Simulation summary

formula	space group	case	theory	defect formation energy [eV]
AcTaO₄	Cmc2₁	neutral oxygen vacancy defect, O-rich chemical potentials	r2SCAN meta-GGA	6.63
CaCu₄Ag	Cmmm	neutral copper vacancy defect, Cu-rich chemical potentials	r2SCAN meta-GGA	0.77
Li2CdSnS4	Pmn21	neutral S vacancy, S-rich	r2SCAN+rVV10	2.11
Lu₂PdO₄	Cmce	neutral oxygen vacancy defect, O-rich chemical potentials	r2SCAN meta-GGA	2.91
CaLu2ZrN4	Fmm2	neutral N vacancy, N-rich	r2SCAN meta-GGA	3.28
Sr8V6O19	Pmmm	neutral V vacancy, V-rich	r2SCAN meta-GGA	2.71
Ag₂GeTe₃	Imm2	neutral tellurium vacancy defect, Te-rich chemical potentials	r2SCAN+rVV10	1.32
Zr₃N₄	Cmcm	neutral nitrogen vacancy defect, N-rich chemical potentials	r2SCAN meta-GGA	1.62
Nb₂MoGaC₂	P6₃/mmc	neutral gallium vacancy defect, Ga-rich chemical potentials	r2SCAN meta-GGA	1.97
Rb₂NiO₂	I4/mmm	neutral nickel vacancy defect, Ni-rich chemical potentials	r2SCAN+U	2.53
SrHfGeO₅	C2/c	neutral oxygen vacancy defect, O-rich chemical potentials	r2SCAN meta-GGA	4.32
MnB2O4	Pbcn	neutral O vacancy, O-rich	r2SCAN+U	6.02
Ba₂HfO₄	I4/mmm	neutral oxygen vacancy defect, O-rich chemical potentials	r2SCAN meta-GGA	6.70
CuZn2GaTe4	I-42m	neutral Te vacancy, Te-rich	r2SCAN+rVV10	3.02
SrMg₂N₂	P-3m1	neutral nitrogen vacancy defect, N-rich chemical potentials	r2SCAN meta-GGA	4.21
stannite Cu₂HgSnSe₄	I-42m	neutral copper vacancy defect, Cu-rich chemical potentials	r2SCAN+rVV10	0.41
Cu₂MgIn₂S₅	C222₁	neutral sulfur vacancy defect, S-rich chemical potentials	r2SCAN+rVV10	2.25
Mg₂CdTe₃	Cc	neutral cadmium vacancy defect, Cd-rich chemical potentials	r2SCAN+rVV10	3.40
GaGeS	P-3m1	neutral S vacancy, S-rich	r2SCAN+rVV10	3.61
TaMnIr₂	P4/mmm	neutral iridium vacancy defect, Ir-rich chemical potentials	r2SCAN meta-GGA	2.74
Ag₃TaSe₄	P-43m	neutral tantalum vacancy defect, Ta-rich chemical potentials	r2SCAN meta-GGA	5.47
Sr4Pd3Zn	Pmm2	neutral Sr vacancy, Sr-rich	r2SCAN+rVV10	1.92
Zn₄OS₃	P-43m	neutral zinc vacancy defect, Zn-rich chemical potentials	r2SCAN meta-GGA	4.09
LiGeBO₄	I-4	neutral oxygen vacancy defect, O-rich chemical potentials	r2SCAN meta-GGA	4.51
ZrTi₅N₄	C2/m	neutral nitrogen vacancy defect, N-rich chemical potentials	r2SCAN meta-GGA	3.87
IrSbS	Pca2₁	neutral sulfur vacancy defect, S-rich chemical potentials	r2SCAN meta-GGA	3.70
ScAsO₃	R3m	neutral oxygen vacancy defect, O-rich chemical potentials	r2SCAN meta-GGA	4.76
Ti15VO24	P1	neutral O vacancy, O-rich	r2SCAN meta-GGA	6.15
orthorhombic Cu₂ZnSiSe₄	-	neutral selenium vacancy defect, Se-rich chemical potentials	HSE06 hybrid DFT	2.73
LiAg₃Pt₂O₆	C2/m	neutral oxygen vacancy defect, O-rich chemical potentials	HSE06 hybrid DFT	2.54
AlZr₃N₂	P6₃/mmc	neutral aluminum vacancy defect, Al-rich chemical potentials	r2SCAN meta-GGA	3.31
cubic antiperovskite Mg₃AsN	-	neutral nitrogen vacancy defect, N-rich chemical potentials	r2SCAN meta-GGA	4.38